Calculations on (CH₃)₃CNH₂(ads) → CH₃C(CH₂)(CH₃)NH₂(ads) + H(ads) on Mo(110) at a (CH₃)₃CN precoverage of 2.9 nm⁻² (1.75 nm² cell) with r2SCAN+rVV10//rev-vdW-DF2 (remark: the same calculation in rev-vdW-DF2 missed its lab check on clean surfaces' barriers; the clean surface's cell may differ in width) yield an energy of the transition state less that on the clean surface, both relative to the gas of 1.06 eV.

Calculations on F_N at the perfect basal screw dislocation in GaN (P6₃mc) (Burgers vector 1/3⟨11-20⟩, line along ⟨11-20⟩, core structure: shuffle set, in the middle of a six-membered ring, one defect per 12.7 Å of line) with r2SCAN (remark: not checked against measurements) yield a transition level above the bulk valence band (+2/0, at the core) of 1.50 eV and a transition level above the bulk valence band (+2/0, in the bulk) of 2.11 eV.

Calculations on a V_O–2H complex near the a-HfO₂/a-SiO₂ interface in model 2 (0.3 Å into the amorphous HfO2 from interface 1) with HSE06 (remark: one site in one model; its depth differs with its charge) yield a net spin moment (charge state +2) of 0.00 μB.

With r2SCAN on HSE06 geometries, we obtain for an iron-for-germanium substitution in tetragonal GeO₂ (charge +1, spin 3/2, about D2h symmetry, nucleus: Fe with 6 O at 1.84 to 1.88 Å, part of the defect and with the most spin) (remark: transition-metal guests' couplings missed their lab check; the orbital term is left out, and may be large) an isotropic ⁵⁷Fe hyperfine coupling a of -11.8 MHz and an axial ⁵⁷Fe hyperfine coupling b (A∥ = a + 2b) of 0.90 MHz.

With LC-ωPBE-D3(BJ)/SMD//B3LYP-D4, we obtain for the aqueous cleavage of the Ge-N bond of GeF3-NH2 (a cluster model of the oxidised surface of a nitride of Ge) by HCl (3 further explicit waters, etchant at 1 mol/L, its parts already together, associative path) (remark: this method missed its lab check) a Gibbs energy of the product complex relative to the separated reactants (25 °C) of -84.4 kJ/mol.

With G0W0@ωB97X-D3(BJ)//ωB97X-D3(BJ), we obtain for gaseous Ge(SiH3) (name: (silyl)germanium) (remark: not checked against measurements) a binding energy of occupied level 7 (counted from the highest, with levels of like energy grouped) of 18.1 eV.

Calculations on a gold-for-indium substitution in zinc-blende InP (charge +1, spin 3/2, about Td symmetry, nucleus: In with 4 P at 2.56 to 2.57 Å, 8.33 Å from the atom with the most spin, mean of 12 alike) with r2SCAN on HSE06 geometries (remark: the ground state is unsure; the isotropic part lacks core polarization; in a test radical the isotropic part was over 25% off the all-electron value) yield an isotropic ¹¹⁵In hyperfine coupling a of -1.43 MHz and an axial ¹¹⁵In hyperfine coupling b (A∥ = a + 2b) of 0.65 MHz.

Calculations on a complex of a nitrogen-for-oxygen substitution and a scandium vacancy defect in cubic Sc₂O₃ (charge -3, C1 symmetry) with HSE06 at r2SCAN's lattice (remark: the defect has a further local mode, which wasn't calculated) yield a mean distance from N to 3 Sc neighbours (for the defect's N) of 2.098 Å.